Simulation summary

HSE06 gives the RhCrHf2(110) surface (space group P4/mmm) (9.0 Å thick film) a density of electronic states g(E) within roughly 0.2 eV on either side of the Fermi level of 0.505 states/eV per atom, a spin polarization P close to the Fermi level of -47.59 % and a highest spin magnetic moment among all atomic sites of 3.662 μB.
PBEsol predicts that TiIn2 (space group Cmmm) has a compression modulus of 91 GPa.